- gas-phase dissociation Rh(Me-amd)(C2H4)⁻ → Rh(Me-amd)⁻ + C2H4, Me-amd: N,N'-dimethylacetamidinato: ωB97M-V//ωB97X-D3(BJ) (remark: not checked against measurements; a ground state's spin is unsure) energy change on dissociation at 0 K 2.36 eV
- Br loss from MoCl2Br3⁺ to give MoCl2Br2⁺ in the gas phase: ωB97M-V//ωB97X-D3(BJ) (remark: not checked against measurements; a ground state's spin is unsure) energy change on dissociation at 0 K 0.53 eV
- gas-phase dissociation ZnMe(SiMe3)⁻ → Zn(SiMe3) + CH3⁻: ωB97M-V//ωB97X-D3(BJ) (remark: not checked against measurements; the ion is at best metastable) energy change on dissociation at 0 K 2.65 eV
- HfCl2(NH2)⁻(g) → HfCl(NH2)⁻(g) + Cl(g): ωB97M-V//ωB97X-D3(BJ) (remark: not checked against measurements) energy change on dissociation at 0 K 5.43 eV
- gas-phase dissociation SiMe3(OH)⁺ → SiMe2(OH) + CH3⁺: ωB97M-V//ωB97X-D3(BJ) (remark: not checked against measurements) energy change on dissociation at 0 K 4.43 eV
- gas-phase dissociation HfCl3(dmp)⁻ → HfCl2(dmp) + Cl⁻, dmp: 3-dimethylaminopropyl: ωB97M-V//ωB97X-D3(BJ) (remark: not checked against measurements) energy change on dissociation at 0 K 2.18 eV
- gas-phase dissociation Se(OH)(OEt)⁻ → Se(OEt)⁻ + OH: ωB97M-V//ωB97X-D3(BJ) (remark: not checked against measurements) energy change on dissociation at 0 K 1.73 eV
- H loss from BH3(OH2)⁺ to give BH2(OH2)⁺ in the gas phase: ωB97M-V//ωB97X-D3(BJ) (remark: not checked against measurements) energy change on dissociation at 0 K 0.49 eV
- bond cleavage in isolated Si(SiCl3)Cl2⁻ giving SiCl2 + SiCl3⁻: ωB97M-V//ωB97X-D3(BJ) (remark: not checked against measurements) energy change on dissociation at 0 K 1.61 eV
- gas-phase dissociation Zn(EtCp)⁺ → Zn⁺ + EtCp: ωB97M-V//ωB97X-D3(BJ) (remark: not checked against measurements) energy change on dissociation at 0 K 2.69 eV
- the gas-phase dissociation MoCpMe(CO)⁺ → MoCp(CO) + CH3⁺: ωB97M-V//ωB97X-D3(BJ) (remark: not checked against measurements; a ground state's spin is unsure) energy change on dissociation at 0 K 6.00 eV
- gas-phase dissociation CuCl(NMe3)⁻ → Cu(NMe3) + Cl⁻: ωB97M-V//ωB97X-D3(BJ) (remark: not checked against measurements; the ion is at best metastable; a dipole-bound anion wouldn't show in this basis) energy change on dissociation at 0 K 0.99 eV
- the gas-phase dissociation CrMe⁻ → Cr + CH3⁻: ωB97M-V//ωB97X-D3(BJ) (remark: not checked against measurements) energy change on dissociation at 0 K 2.45 eV
- gas-phase dissociation Hf(CH2Ph)Cl3⁻ (rearranged) → HfCl3 + CH2Ph⁻: ωB97M-V//ωB97X-D3(BJ) (remark: not checked against measurements) energy change on dissociation at 0 K 3.20 eV
- gas-phase dissociation MgCpH⁻ → MgH + Cp⁻: ωB97M-V//ωB97X-D3(BJ) (remark: not checked against measurements; more diffuse functions might bind the anion more; the ion is at best metastable) energy change on dissociation at 0 K 1.64 eV
- reaction SnO⁻(g) → Sn(g) + O⁻(g): ωB97M-V//ωB97X-D3(BJ) (remark: not checked against measurements; an atom's spin-orbit lowering may be too small) energy change on dissociation at 0 K 4.42 eV